First-principles data

According to LDA (VWN), LaIrGe₃ [I4mm] (at a pressure of 4 GPa) has a density of states N(E) averaged over approximately E_F ± 0.2 eV of 0.314 states/eV per atom.
According to PBE, LaIn2Sn [P4/mmm] (remark: doubtful: the k-mesh, or the interpolation on it, may be too coarse) has a density of states N(E) averaged over approximately E_F ± 0.2 eV of 0.654 states/eV per atom and an average electron speed at the Fermi level of 4.830 10⁵ m/s.
According to r2SCAN+SOC, Zr₃Mo₃Bi₂ [R32] ((0001) biaxial strain, ε = -3%) (remark: doubtful) has a density of states N(E) averaged over approximately E_F ± 0.2 eV of 0.495 states/eV per atom.
At the PBE level, α-Sn [Fd-3m] (+1.6% uniaxial strain along [001]) shows a density of states N(E) averaged over approximately E_F ± 0.2 eV of 0.091 states/eV per atom, a strain energy per atom of 0.977 meV/atom and a uniaxial stress (tension positive) of 0.572 GPa.
At the PBE level, NaCl-type indium phosphide shows a density of states N(E) averaged over approximately E_F ± 0.2 eV of 0.527 states/eV per atom and an average electron speed at the Fermi level of 7.130 10⁵ m/s.
According to PBEsol, Co₃Ir [Pmm2] (+3% biaxial strain parallel to (001), zero out-of-plane strain) has a density of states N(E) averaged over approximately E_F ± 0.2 eV of 1.132 states/eV per atom, an electron spin polarization in an energy window around E_F of -32.36 % and a maximum site-projected spin moment of 1.895 μB.
At the PBE level, RuNi₃GeSi₃ [Pm] shows a density of states N(E) averaged over approximately E_F ± 0.2 eV of 0.239 states/eV per atom.
According to LDA, Si2SeCTe5 [P3m1] (at 4 GPa) (remark: doubtful: the cell's symmetry or starting geometry may have kept it from a lower structure) has a density of states N(E) averaged over approximately E_F ± 0.2 eV of 0.535 states/eV per atom.
According to PBE, Nb₄AsP₃ [C2] (shear strain of +3% between the [001] and [010] directions) (remark: doubtful) has a density of states N(E) averaged over approximately E_F ± 0.2 eV of 0.125 states/eV per atom.
According to r2SCAN, ZrVN2 [R-3m] has a density of states N(E) averaged over approximately E_F ± 0.2 eV of 0.488 states/eV per atom and an average electron speed at the Fermi level of 4.255 10⁵ m/s.
At the r2SCAN level, CaAlMn₂Bi₄ [Pmm2] (remark: doubtful) shows a density of states N(E) averaged over approximately E_F ± 0.2 eV of 0.390 states/eV per atom.
At the PBE level, beta-cobalt aluminide (at a pressure of 10 GPa) shows a density of states N(E) averaged over approximately E_F ± 0.2 eV of 0.359 states/eV per atom.